{"formula": "rhombohedral Zr2Ru3SbAs", "sg": "R3m, rhombohedral", "xc": "revTPSS", "enthalpy of formation [eV per atom]": -0.58}
{"formula": "La4Al3I6", "sg": "P-31m", "case": "wavelength: 555, thickness: 200", "xc": "DFT (r2SCAN)", "CIELAB b*": 4, "chroma": 10, "total solar absorptance of a smooth, flat surface [%]": 73, "daylight transmittance at a film thickness of 200 nm [%]": 1, "spectral width of the hyperbolic region [eV]": 0.04, "polarization-dependent reflectance difference (555 nm) [points]": 4}
{"formula": "monoclinic Li2VO3", "sg": "C2/m, monoclinic", "xc": "r²SCAN+U, at 300 K with vibrations", "vibrationally corrected r²SCAN+U equilibrium volume at 300 K [Å3/atom]": 8.75}
{"formula": "orthorhombic ordered Hg0.5Zn0.5Te", "sg": "Pna21, orthorhombic", "xc": "hybrid DFT (HSE06)", "calculated Eg [eV]": 1.00}
{"formula": "tetragonal ordered ZnSe0.5S0.5", "sg": "P-4m2, tetragonal", "xc": "DFT (r2SCAN)", "calculated minimum direct band gap [eV]": 2.16}
{"formula": "Be4Ti5B8O26", "sg": "I-4", "xc": "r²SCAN+U", "atomic volume [Å3/atom]": 8.2}
{"formula": "monoclinic PdAsP(110) surface", "sg": "Cc, monoclinic", "xc": "DFT (r2SCAN)", "surface energy γ [J/m^2]": 1.13}
{"formula": "tetragonal Cu2HfO4", "sg": "I41/a, tetragonal", "xc": "r²SCAN+U", "volumetric mass density [g/cm³]": 8.70, "decomposition energy ΔEd (compound minus competing phases) [meV per atom]": 41}
{"formula": "NbS4", "sg": "P4/mcc", "xc": "r²SCAN, for the best-conducting or the mean polarisation", "lowest plasmon energy (best-conducting or mean polarization) [eV]": 1.35}
{"formula": "Ca3Au4", "sg": "R-3", "xc": "DFT (r2SCAN)", "magnetic moment [Bohr magnetons per atom]": 0.00}
{"formula": "tetragonal Nb2MoGe2", "sg": "P4/mbm, tetragonal", "xc": "DFT (r2SCAN)", "volumetric mass density [g/cm³]": 8.74, "decomposition energy ΔEd (compound minus competing phases) [meV per atom]": 86, "atomisation energy per atom [eV per atom]": 5.58, "electronic density of states at the Fermi level N(EF) [per eV per atom]": 0.56}
{"formula": "CsNaSn2Sb2", "sg": "P3m1", "case": "temperature: 600, bands: hse06", "xc": "Boltzmann transport at a constant relaxation time (r²SCAN's bands fitted to HSE06's, with spin-orbit coupling)", "Seebeck coefficient α (no doping, 600 K) [μV/K]": -58}